Relaxed structures from a DFT study of SiH2I2 adsorbed on bare AlN(10-10)

They can include metastable forms and reference structures, such as a clean host or a free molecule. Learned potentials proposed many of the starting structures, and made any amorphous part.

A slab (Al48H2I2N48Si), relaxed in r2SCAN+rVV10 with the first 48 atoms held:
101
Lattice="10.556 0 0 -4.6852 8.7729 0 0 0 30" pbc="T T F"
N 8.3 0.931 5.001
N 0.482 2.393 5
N 3.22 3.856 5
N 5.958 5.318 5
N -1.861 6.78 5
N 0.877 8.242 5
Al 1.306 0.851 5.201
Al 4.044 2.313 5.201
Al 6.782 3.775 5.202
Al -1.037 5.237 5.201
Al 1.701 6.699 5.201
Al 4.439 8.161 5.201
Al 6.656 0.716 5.763
N 3.024 0.928 5.84
Al -1.162 2.178 5.763
N 5.762 2.39 5.841
Al 1.576 3.64 5.763
N -2.057 3.853 5.841
Al 4.313 5.102 5.763
N 0.681 5.315 5.84
Al -3.505 6.564 5.763
N 3.419 6.777 5.84
Al -0.767 8.026 5.763
N -4.399 8.239 5.84
N 6.92 0.221 7.64
N -0.898 1.683 7.64
N 1.84 3.146 7.64
N 4.577 4.608 7.64
N -3.241 6.07 7.64
N -0.503 7.532 7.64
Al -0.009 0.019 7.68
Al 2.728 1.482 7.68
Al 5.466 2.944 7.681
Al -2.352 4.406 7.681
Al 0.386 5.868 7.68
Al 3.123 7.33 7.68
Al 5.277 0.003 8.512
N 1.644 0.218 8.535
Al 8.015 1.465 8.512
N 4.381 1.681 8.535
Al 0.197 2.927 8.512
N 7.119 3.143 8.536
Al 2.934 4.389 8.512
N -0.699 4.605 8.535
Al 5.673 5.851 8.512
N 2.038 6.067 8.535
Al -2.146 7.314 8.512
N 4.777 7.529 8.535
Al 1.369 0.733 10.339
N 8.286 0.956 10.326
Al 4.116 2.208 10.336
N 0.473 2.411 10.315
N 3.207 3.882 10.325
Al -0.979 5.13 10.338
N 5.955 5.335 10.328
N -1.87 6.798 10.319
Al 4.486 8.043 10.336
N 0.864 8.253 10.328
Al 6.852 3.661 10.351
Al 1.756 6.578 10.35
Al 6.634 0.747 11.184
N 3.027 0.962 11.177
Al -1.166 2.21 11.188
N 5.759 2.42 11.222
Al 1.551 3.662 11.188
N -2.047 3.887 11.244
Al 4.3 5.137 11.184
N 0.648 5.326 11.244
Al -3.516 6.607 11.19
N 3.396 6.795 11.222
Al -0.796 8.06 11.189
N 6.127 8.255 11.178
N 6.924 0.189 13.03
Al 2.758 1.467 13.026
N 9.656 1.68 12.997
N 1.844 3.145 12.997
N 4.603 4.586 13.03
N -3.198 6.045 13.024
N -0.506 7.484 13.024
Al 5.857 8.759 13.026
Al 5.492 2.907 13.102
Al 8.195 4.355 13.073
Al 0.433 5.848 13.073
Al 3.14 7.288 13.102
Al 5.198 0.103 13.665
N 1.627 0.249 13.691
Al 7.961 1.562 13.672
Al 2.884 4.488 13.671
Al 5.633 5.973 13.665
N 4.387 1.658 13.833
Al -2.228 7.469 13.767
N 4.792 7.511 13.833
Al 0.26 2.809 13.889
N 7.144 3.116 13.878
N 2.047 6.032 13.878
N -0.668 4.546 14.032
Si -0.792 4.78 15.75
I 0.637 2.106 16.369
H -1.821 3.987 16.427
H 0.44 5.192 16.427
I -2.015 7.077 16.392

A slab (Al48H2I2N48Si), relaxed in r2SCAN+rVV10 with the first 48 atoms held:
101
Lattice="10.556 0 0 -4.6852 8.7729 0 0 0 30" pbc="T T F"
N 8.3 0.931 5.001
N 0.482 2.393 5
N 3.22 3.856 5
N 5.958 5.318 5
N -1.861 6.78 5
N 0.877 8.242 5
Al 1.306 0.851 5.201
Al 4.044 2.313 5.201
Al 6.782 3.775 5.202
Al -1.037 5.237 5.201
Al 1.701 6.699 5.201
Al 4.439 8.161 5.201
Al 6.656 0.716 5.763
N 3.024 0.928 5.84
Al -1.162 2.178 5.763
N 5.762 2.39 5.841
Al 1.576 3.64 5.763
N -2.057 3.853 5.841
Al 4.313 5.102 5.763
N 0.681 5.315 5.84
Al -3.505 6.564 5.763
N 3.419 6.777 5.84
Al -0.767 8.026 5.763
N -4.399 8.239 5.84
N 6.92 0.221 7.64
N -0.898 1.683 7.64
N 1.84 3.146 7.64
N 4.577 4.608 7.64
N -3.241 6.07 7.64
N -0.503 7.532 7.64
Al -0.009 0.019 7.68
Al 2.728 1.482 7.68
Al 5.466 2.944 7.681
Al -2.352 4.406 7.681
Al 0.386 5.868 7.68
Al 3.123 7.33 7.68
Al 5.277 0.003 8.512
N 1.644 0.218 8.535
Al 8.015 1.465 8.512
N 4.381 1.681 8.535
Al 0.197 2.927 8.512
N 7.119 3.143 8.536
Al 2.934 4.389 8.512
N -0.699 4.605 8.535
Al 5.673 5.851 8.512
N 2.038 6.067 8.535
Al -2.146 7.314 8.512
N 4.777 7.529 8.535
Al 1.372 0.737 10.336
N 8.287 0.948 10.319
Al 4.111 2.199 10.347
N 0.475 2.419 10.316
Al 6.839 3.669 10.334
N 3.22 3.877 10.325
N 5.95 5.336 10.316
Al 1.754 6.582 10.343
N -1.875 6.793 10.335
Al 4.5 8.043 10.341
N 0.862 8.264 10.325
Al -0.98 5.122 10.351
Al 6.641 0.744 11.189
N 3.014 0.952 11.208
Al 9.376 2.207 11.167
N 5.771 2.425 11.229
Al 1.565 3.68 11.176
N 8.467 3.869 11.243
Al 4.306 5.149 11.19
N 0.658 5.337 11.227
Al 7.02 6.59 11.199
N 3.397 6.799 11.198
Al -0.785 8.058 11.194
N -4.404 8.26 11.192
N 6.907 0.187 13.004
N -0.85 1.673 12.958
Al 5.451 2.918 13.049
N 1.864 3.128 13.012
N 4.622 4.614 13.011
N 7.293 6.032 13.044
N -0.489 7.507 13.05
Al -4.653 8.76 13.042
Al 2.745 1.447 13.075
Al -2.323 4.393 13.074
Al 0.405 5.828 13.114
Al 3.121 7.28 13.06
Al 0.151 3.036 13.64
Al 5.214 0.126 13.714
Al 2.908 4.493 13.67
Al -2.217 7.414 13.674
N 1.659 0.196 13.839
Al 8.112 1.327 13.767
N 4.386 1.685 13.819
N 4.744 7.594 13.801
N -0.703 4.566 13.877
N 2.058 6.026 13.852
Al 5.581 6.006 13.85
N 7.159 3.032 13.951
H 8.299 1.472 15.445
Si 7.309 2.835 15.661
I 5.805 5.139 16.356
H 8.368 3.435 16.483
I 5.857 1.251 16.926
